DFT results

Formula & Space group & Case & Method & Remark & Result \\
\hline
La6InPb2 & P-62m & - & PET-OMat-S (machine-learned potential) & - & lowest optical phonon frequency at Γ (imaginary shown as negative) 26.56 cm^-1 \\
TlRb2Cl5 & I4mm & - & DFT-LDA & - & lowest optical phonon frequency at Γ (imaginary shown as negative) 11.89 cm^-1 \\
InCaCl3 & R3m & - & DFT (PBEsol) & - & lowest optical phonon frequency at Γ (imaginary shown as negative) 37.93 cm^-1; orientationally averaged electronic relative permittivity εr,∞ 3.328; static refractive index n(0) averaged over directions 1.824; optical anisotropy Δn (ne − no) 0.017 \\
Zn2AuGe & P4/mmm & - & DFT (PBEsol) & - & lowest optical phonon frequency at Γ (imaginary shown as negative) 61.43 cm^-1; optical reflectivity at a wavelength of 589 nm 79.51 %; optical constant n at 589 nm 2.144; extinction coefficient at 589 nm 5.655; optical constant n at 193 nm 0.832; extinction coefficient at 193 nm 1.929 \\
C10H4Cl4N2O2 & C2/c & at 4.5 GPa & r2SCAN+D3(BJ) & - & lowest optical phonon frequency at Γ (imaginary shown as negative) 34.22 cm^-1 \\
Cu5S & C2/m & - & r2SCAN meta-GGA & - & lowest optical phonon frequency at Γ (imaginary shown as negative) -124.8 cm^-1 \\
FeY6As2 & P-62m & - & MACE-MPA-0 (machine-learned potential) & - & lowest optical phonon frequency at Γ (imaginary shown as negative) 69.09 cm^-1 \\
CoNiAs & F-43m & - & MACE-MPA-0 (machine-learned potential) & - & lowest optical phonon frequency at Γ (imaginary shown as negative) 197.3 cm^-1 \\
Pd9Co2Mn & P4/mmm & - & r2SCAN meta-GGA & - & lowest optical phonon frequency at Γ (imaginary shown as negative) 69.63 cm^-1 \\
Si3Ge6C & R3m & - & PET-OMAD-S (machine-learned potential) & - & lowest optical phonon frequency at Γ (imaginary shown as negative) 46.28 cm^-1 \\
NiFe3Mn4 & P-4m2 & - & SevenNet-l3i5 (machine-learned potential) & - & lowest optical phonon frequency at Γ (imaginary shown as negative) 142.0 cm^-1 \\
Ca4BiS2Cl & I4/mmm & - & PET-OMAD-S (machine-learned potential) & - & lowest optical phonon frequency at Γ (imaginary shown as negative) 57.11 cm^-1 \\
TiV2Mo & Immm & - & DFT (PBEsol) & - & lowest optical phonon frequency at Γ (imaginary shown as negative) 184.8 cm^-1 \\
ZnAg2SiTe4 & I-4 & - & PET-OMat-S (machine-learned potential) & - & lowest optical phonon frequency at Γ (imaginary shown as negative) 26.82 cm^-1 \\
NiPd3Ti2Ge3 & Amm2 & - & SevenNet-l3i5 (machine-learned potential) & - & lowest optical phonon frequency at Γ (imaginary shown as negative) 44.35 cm^-1 \\
Co5IrSc6 & Cmmm & - & SevenNet-0 (machine-learned potential) & - & lowest optical phonon frequency at Γ (imaginary shown as negative) 54.07 cm^-1 \\
ScMg2O4 & I4/mmm & - & MACE-MPA-0 (machine-learned potential) & - & lowest optical phonon frequency at Γ (imaginary shown as negative) -229.7 cm^-1 \\
NdNaO2 & R-3m & - & SevenNet-l3i5 (machine-learned potential) & - & lowest optical phonon frequency at Γ (imaginary shown as negative) 103.4 cm^-1 \\
Ga3Zn3Au2 & R32 & - & r2SCAN meta-GGA & - & lowest optical phonon frequency at Γ (imaginary shown as negative) 46.33 cm^-1 \\
TlAuSc2 & P4/mmm & - & PET-MAD-S 1.6 (machine-learned potential) & - & lowest optical phonon frequency at Γ (imaginary shown as negative) 53.85 cm^-1 \\
MgCd4S3Te2 & Cm & - & MACE-MPA-0 (machine-learned potential) & - & lowest optical phonon frequency at Γ (imaginary shown as negative) 38.55 cm^-1 \\
ZnHg2STe2 & I-4m2 & - & DFT (PBEsol) & - & lowest optical phonon frequency at Γ (imaginary shown as negative) 24.15 cm^-1 \\
ZnLi3Fe8Ge4 & I4/mmm & - & r2SCAN meta-GGA & doubtful: it relaxed to a cell whose proportions differ from the given one's by over 8% & lowest optical phonon frequency at Γ (imaginary shown as negative) 29.10 cm^-1 \\
InCd2NaS4 & I-42m & - & DFT (PBEsol) & - & lowest optical phonon frequency at Γ (imaginary shown as negative) 61.04 cm^-1 \\